Computed values

We ran LAK on r2SCAN geometries on a Zn atom (bonded to 4 O at 1.91 to 2.04 Å) in melt-quenched amorphous InGaZnO4 (quench rate 270 K/ps) (pristine, quenched model 8) (remark: such values missed their lab check; a learned potential made the glass) and found that its ⁶⁷Zn C_Q is -26.0 MHz.
When a Zn atom (bonded to 4 O; 3.18 Å from the defect) at interstitial H (charge -1; as H on metal; nearest metals Zn at 1.7 Å, Zn at 1.8 Å, Zn at 2.7 Å, Zn at 3.1 Å and Zn at 3.2 Å) in amorphous In-Ga-Zn oxide (In:Ga:Zn = 5:1:6) is calculated with LAK on r2SCAN geometries (remark: such values missed their lab check; a learned potential made the glass; usually not the lowest form at this charge), the ⁶⁷Zn C_Q is -21.4 MHz.